Calculated properties

Calculations on La₃Mg₇Ir₄ (C2/m, no. 12) with GGA-PBEsol yield a net magnetization of 0.0 μB per atom.
Calculations on Ba₂LaAg₅S₆ (C2/m, no. 12) with r2SCAN+rVV10 yield a net magnetization of 0.0 μB per atom.
Calculations on Bi₇Cu₁₆TaO₃₂ (C2, no. 5) with r2SCAN+U (remark: the magnetic order is undecided) yield a net magnetization of 0.0 μB per atom.
Calculations on Li2Ba3In5 (P4/mbm) with r2SCAN meta-GGA yield a net magnetization of 0.0 μB per atom.
Calculations on Co(ClO₄)₂ (cobalt(II) perchlorate) (R3̄, no. 148) with r2SCAN meta-GGA (remark: the magnetic order is undecided) yield a net magnetization of 0.3 μB per atom.
With r2SCAN meta-GGA, we obtain for Y₇V₈TcO₃₂ (I4̄, no. 82) (remark: the magnetic order is undecided) a net magnetization of 0.1 μB per atom.
Calculations on CaMg₃Zn₁₂Se₁₆ (I4̄m2, no. 119) with r2SCANh yield a net magnetization of 0.0 μB per atom.
Calculations on β-lithium orthotantalate with HSE06 hybrid DFT yield a net magnetization of 0.0 μB per atom.